DFT results

amorphous InGaZnO4 of low density (5.24 g/cm³), O atom (bonded to 2 Ga and 1 Zn; 3.16 Å from the defect) at interstitial H (charge -1; as H on metal; nearest metals Zn at 1.7 Å, Zn at 1.8 Å, Zn at 2.9 Å, In at 3.0 Å and Ga at 3.6 Å)
functional: LAK on r2SCAN geometries
remark: such values missed their lab check; a learned potential made the glass; usually not the lowest form at this charge; includes a lasting rearrangement of the glass
quadrupole coupling C_Q of ¹⁷O: 4.85 MHz